[the study of a defect (r²SCAN, against HSE06's band edges)] orthorhombic LaYO3 in Pnma, interstitial F: ΔH_f of the defect at E_F = E_VBM + E_g/2 in its most favorable growth limit = 0.42 eV, E_f(F_i) at E_F = E_VBM + E_g/2 with μ_F at its elemental value = -3.40 eV
[DFT-r2SCAN] Ba2AsBr in R-3m, neutral Br vacancy: change in net spin moment caused by a single vacancy = 1 Bohr magnetons
[DFT-PBEsol] V5C2 (vanadium carbide) in C2/c: formation energy from the elements = -0.44 eV atom⁻¹
[DFT-r2SCAN] Er2Al intermetallic in Pnma, (201) surface plane: specific surface energy = 1.32 J/m2
[r²SCAN (on a learned potential's structures, which DFT didn't relax again where its forces were small, with any size correction from that potential's own relaxations)] barium metavanadate (BaV2O6) in C222 (remark: here with no correction for the supercell's size): interstitial Cu migration barrier along the lowest-energy path = 0.53 eV
[DFT-r2SCAN] ZrGe2O6 in C2/c: compression modulus = 86 GPa
[DFT-r2SCAN] BGSe (BaGa4Se7) in Pc: ρ = 4.98 g/cm³, energy above the convex hull of competing phases = 6 meV atom⁻¹, cohesive energy of the solid = 3.63 eV atom⁻¹
[vdW-DF3-opt2] HgGa2S2 (mercury gallium sulfide) in R-3m: ρ = 5.55 g/cm³, energy above the convex hull of competing phases = 26 meV atom⁻¹
[r²SCAN+rVV10] Fe5Si (iron silicide) in P-3m1 (remark: 44% if the elements aren't told apart): Wulff area fraction of the main facet family = 22 %
[DFT-r2SCAN] ordered Sn0.5Ge0.5Te in Pm: theoretical bandgap energy = 0.23 eV
[HSE06 with spin-orbit coupling where it matters, at 300 K] SrB2S4 in P2_1/c: m*_DOS,h (HSE06) = 3.00 m0
[r²SCAN+U] SrCoP2O7 in P21/c: formation energy from the elements = -2.64 eV atom⁻¹
[DFT-r2SCAN] Co7Ni3 intermetallic in Amm2: G-modulus = 105 GPa, tensile modulus = 273 GPa
[DD-RSH-CAM with spin-orbit coupling] La2MgO4 (lanthanum magnesium oxide) in Cmce: theoretical bandgap energy = 5.90 eV
[DFT-r2SCAN] ScAsTe in Pnma: formation energy from the elements = -1.10 eV atom⁻¹
[r²SCAN+rVV10] Cu2TiTe3 (copper titanium telluride) in C2/m: formation energy from the elements = -0.48 eV atom⁻¹